Computed values

compound, case, method, remark, ground-state IAO charge of O [e]
HfO2/SiO2 on Si(001) (model 2), O atom (bonded to 2 Si at 1.68 to 1.70 Å and 1 Hf at 2.38 Å; 1.6 Å into the amorphous SiO2 from the SiO2/HfO2 interface nearest the channel's lower face) in a stack, DFT-HSE06, one small model of the interface, -0.89
SiO2 on Si(001), "O atom (bonded to 2 Si at 1.60 to 1.65 Å with an angle of 129°; 3.4 Å from the defect's centre; 1.4 Å into the amorphous SiO2 from the interface) at a Si dangling bond (backed by three Si, a model of the Pb1 centre) (charge -1; 0.4 Å into the Si from the interface) in a stack", DFT-HSE06, one small model of the interface, -0.92
nitrided 4H-SiC/SiO2 stack with (0001) and (000-1) interfaces, added O atom (bonded to 1 C at 1.37 Å and 1 Si at 1.58 Å with an angle of 143°; 0.5 Å into the 4H-SiC from the interface at the C face (000-1) of 4H-SiC) at interstitial O (charge 0; 0.5 Å into the 4H-SiC from the interface at the C face (000-1) of 4H-SiC) in a stack, DFT-HSE06, one small model of the interface; a lower structure may be missing, -0.65
amorphous ZrO2/amorphous Al2O3 heterostructure, O atom (bonded to 2 Al at 1.77 to 1.83 Å and 1 Zr at 2.15 Å; 0.1 Å into the amorphous Al2O3 from the interface) in a stack, DFT-HSE06, one small model of the interface, -0.89
orthorhombic HfO2(100) on amorphous Al2O3, O atom (bonded to 3 Al at 1.76 to 1.87 Å; 4.9 Å into the amorphous Al2O3 from the interface) in a stack, DFT-HSE06, one small model of the interface, -0.90
amorphous Al2O3 on monolayer MoS2, O atom (bonded to 1 H at 0.96 Å and 2 Al at 1.80 to 1.86 Å; 1.7 Å into the amorphous Al2O3 from the interface) in a stack, HSE06 on HSE06+D3(BJ) geometries, one small model of the interface, -0.79
orthorhombic HfO2(100) on amorphous SiO2, O atom (bonded to 1 O at 1.42 Å and 2 Hf at 2.03 to 2.16 Å; bonded to the added O; 0.1 Å into the orthorhombic HfO2 from the interface) at interstitial O (charge 0; 1.3 Å into the amorphous SiO2 from the interface) in a stack, DFT-HSE06, one small model of the interface, -0.38
amorphous Hf0.5Zr0.5O2 on amorphous SiO2, O atom (bonded to 3 Hf at 2.00 to 2.19 Å; 4.4 Å into the amorphous Hf0.5Zr0.5O2 from the interface) in a stack, DFT-HSE06, one small model of the interface, -0.73
amorphous Al2O3/amorphous In3GaZn2O8 heterostructure, O atom (bonded to 1 Zn at 1.98 Å and 3 In at 2.08 to 2.16 Å; 6.6 Å into the amorphous In3GaZn2O8 from the interface) in a stack, DFT-HSE06, one small model of the interface, -0.93
amorphous SiO2/amorphous InGaZnO4 heterostructure, "O atom (bonded to 1 H at 0.97 Å, 1 Zn at 2.14 Å and 2 In at 2.24 to 2.34 Å; bonded to the added H; 2.3 Å into the amorphous InGaZnO4 from the interface) at a Ga vacancy with added H (charge +1; spin moment 1 μB; 2.8 Å into the amorphous InGaZnO4 from the interface) in a stack", DFT-HSE06, one small model of the interface; includes a wider rearrangement of the stack, -0.86